- bismuth orthoniobate (BiNbO₄) (space group C2/c), W substitutional on Nb (WNb), 1 in 4: HSE06 calculated largest gap near E_F 1.893 eV, calculated highest occupied to lowest unoccupied eigenvalue gap 1.234 eV, net spin magnetization integrated over the cell 1 Bohr magnetons, maximum spin magnetic moment on a single atom 0.479 Bohr magnetons; vs observed: undoped BiNbO4 (phase not stated): band gap 3.5 eV
- B2 RhIn, Sb substitutional on In (SbIn), 1 in 16: r2SCAN density of states within about 0.4 eV of the Fermi energy 0.544 states/eV per atom